We ran r2SCAN on CsAu in Pm-3m (-3.6% uniaxial strain along [001], other dimensions held) (remark: doubtful) and found that its electron effective mass m* is 0.23 m0.

When tetragonal Al3PSb2 in I-4m2, tetragonal is calculated with LAK, the electron effective mass m* is 0.27 m0.

When monoclinic AlB3N4 in Cm, monoclinic is calculated with PBE, the electron effective mass m* is 0.49 m0.

We ran MS2 on tetragonal InScN2 in P4/mmm, tetragonal and found that its electron effective mass m* is 0.11 m0.

When cubic YNaCs2Br6 in Fm-3m, cubic (in the Cs2NaYCl6 lattice) is calculated with TASK, the electron effective mass m* is 1.07 m0.

We ran PBEsol on rock-salt CsF in Fm-3m and found that its electron effective mass m* is 0.40 m0.

When delafossite InAgO2 in R-3m, rhombohedral (+3.6% (0001) biaxial strain, out-of-plane dimension fixed) is calculated with GLLB-SC, the electron effective mass m* is 0.32 m0.

We ran PBEsol on BAlP2 in P-4m2 and found that its electron effective mass m* is 0.44 m0.

When BPSe4 in I-4 is calculated with PBEsol, the electron effective mass m* is 0.84 m0.

We ran PBE+D3(BJ)+SOC on trigonal AlGaP2 in P3m1, trigonal and found that its electron effective mass m* is 0.29 m0.

We ran PBEsol on tetragonal AlGaSb2 in I-42d, tetragonal (remark: doubtful) and found that its electron effective mass m* is 0.05 m0.

We ran PBEsol on wurtzite AlP in P6_3mc, hexagonal and found that its electron effective mass m* is 0.32 m0.

When tetragonal MoCaO4 in I4_1/amd, tetragonal is calculated with r2SCAN, the electron effective mass m* is 1.20 m0.

We ran GLLB-SC on trigonal AlIn2N3 in P-3m1, trigonal (uniaxial ε_[0001] = +2.4%, ε_⊥ = 0) and found that its electron effective mass m* is 0.15 m0.

We ran PBE on delafossite CuRhO2 in R-3m and found that its electron effective mass m* is 0.52 m0.

We ran PBEsol on tetragonal Al3GaSb4 in P-4m2, tetragonal (remark: doubtful) and found that its electron effective mass m* is 0.14 m0.